Al$_{3}$Ga$_{3}$Nb$_{2}$ in P$\bar{4}$m2, tetragonal by DFT-r2SCAN → plasma frequency 1.58 eV, rms Fermi velocity 3.15 ×10⁵ m/s, resistivity times mean free path 69.9 ×10⁻¹⁶ Ω m², lowest plasma frequency 1.06 eV, highest plasma frequency 2.30 eV, resistivity times mean free path along best axis 34.5 ×10⁻¹⁶ Ω m²
WAc$_{2}$LiO$_{6}$ in P2$_{1}$/c, monoclinic by r²SCAN+U → mean Bader charge (Li) 0.91 e, mean Bader charge (Ac) 2.29 e, mean Bader charge (W) 2.78 e, mean Bader charge (O) -1.38 e
SnMgCa$_{2}$ in P4/mmm, tetragonal by DFT-r2SCAN → volume 28.4 Å³ per atom
PdSrCl$_{6}$ in R$\bar{3}$m, rhombohedral by r²SCAN+rVV10 → nearest neighbours (Pd–Cl) 2.32 Å, nearest neighbours (Sr–Cl) 3.06 Å
Sr2Au2Zn in Immm by DFT-r2SCAN → states at the Fermi level per eV per atom of its element (Sr 4d) 0.41, states at the Fermi level per eV per atom of its element (Au 5d) 0.039, states at the Fermi level per eV per atom of its element (Zn 3d) 0.004
Hf$_{5}$ScN$_{3}$ in C2/m, monoclinic by DFT-r2SCAN → states at Fermi level with spin-orbit coupling 0.37 per eV per atom, cohesive energy with spin-orbit coupling 6.73 eV/atom
MnMg$_{2}$F$_{6}$ in P4$_{2}$/mnm, tetragonal by r²SCAN+U → gap slope with pressure -2.0 meV/GPa, computed gap slope with log volume 0.20 eV, computed least direct gap slope with log volume -1.16 eV, log moment slope with log volume 0.00, hydrostatic bulk modulus 101 GPa
Al$_{2}$Ga$_{3}$Y$_{2}$ in Cmcm, orthorhombic by DFT-r2SCAN → formation energy -0.56 eV per atom
iron disilicide in Fm$\bar{3}$m, cubic by DFT-r2SCAN → mean Bader basin volume (Fe) 12.8 Å³, mean Bader basin volume (Si) 12.9 Å³
Pt$_{2}$Ni$_{3}$ in Pm, monoclinic by DFT-r2SCAN → bulk modulus 216 GPa
Rh$_{2}$Mg$_{2}$Ge$_{3}$ in C2/m, monoclinic by DFT-r2SCAN → volume 16.6 Å³ per atom
RbK2GeF8 in P2/m by r²SCAN shifted to the HSE06 gap → refractive index at 589 nm (along b) 1.39, refractive index at 589 nm (nearly perpendicular to the ab plane) 1.39, refractive index at 589 nm (at 5° from a) 1.54
InZnPtRh in Pmmm, orthorhombic by DFT-r2SCAN → width of hyperbolic range 0.00 eV, mean interband ε2 from 800 to 2500 nm 34
PuU$_{2}$Tl$_{3}$Se$_{6}$ in C2/m, monoclinic by DFT-HSE06 → computed band gap 0.94 eV
SnSeS in P6$_{3}$mc, hexagonal by r²SCAN+rVV10 → field gradient Vzz (Sn) 0.68 ×10²¹ V/m², field gradient's asymmetry (Sn) 0.00, field gradient Vzz (Se) -5.67 ×10²¹ V/m², field gradient's asymmetry (Se) 0.00, field gradient Vzz (S) -5.90 ×10²¹ V/m², field gradient's asymmetry (S) 0.00
Nb$_{4}$ZrHf in F$\bar{4}$3m, cubic by DFT-r2SCAN → field gradient Vzz (Hf) 0.00 ×10²¹ V/m², field gradient Vzz (Zr) 0.00 ×10²¹ V/m², field gradient Vzz (Nb) 6.65 ×10²¹ V/m², field gradient's asymmetry (Nb) 0.00, quadrupole coupling size (Nb) 51.5 MHz, highest NQR line (Nb) 8.58 MHz
CuMgAuO4 in Imma by DFT-r2SCAN (remark: elastically unstable) → density 6.21 g/cm³
PuLaRb$_{2}$Se$_{4}$ in P2/m, monoclinic by r²SCAN+rVV10 → energy above hull 0.0 meV/atom, cohesive energy 4.50 eV/atom, density 5.52 g/cm³, formation energy with spin-orbit coupling -1.942 eV/atom
Cu$_{3}$Pt$_{7}$ in C2/m, monoclinic by DFT-r2SCAN → reflectance (450 nm) 66 %, reflectance (550 nm) 72 %, reflectance (633 nm) 74 %, reflectance (650 nm) 74 %
SnV(PO4)2 in P21/m by r²SCAN+U → sizes of spin moments (with spin-orbit coupling, V) 2.23 μB
GaZn$_{2}$Y$_{5}$ in I4/mcm, tetragonal by DFT-r2SCAN → electrons per atom (filled shells, Ga 4p) 2.8, band centre from the Fermi level (filled shells, Ga 4p) -1.51 eV
Al$_{4}$Ni$_{5}$Sc in P4/mmm, tetragonal by DFT-r2SCAN → interband ε2 (3 eV) 10, interband ε2 (5 eV) 8.5
VSb in Pnma, 121Sb Mössbauer spectrum by DFT-r2SCAN → isomer shift against InSb (Sb) 1.10 mm/s, quadrupole coupling (Sb) 6.97 mm/s, field gradient Vzz (Sb) -15.9 ×10²¹ V/m², field gradient's asymmetry (Sb) 0.90
SnGaCoLa$_{2}$ in P4/mmm, tetragonal by DFT-r2SCAN → electrons per atom (filled shells, Ga 4s) 1.3, band centre from the Fermi level (filled shells, Ga 4s) -6.24 eV, electrons per atom (filled shells, Ga 4p) 2.0, band centre from the Fermi level (filled shells, Ga 4p) -2.19 eV, electrons per atom (filled shells, Sn 5s) 1.4, band centre from the Fermi level (filled shells, Sn 5s) -6.69 eV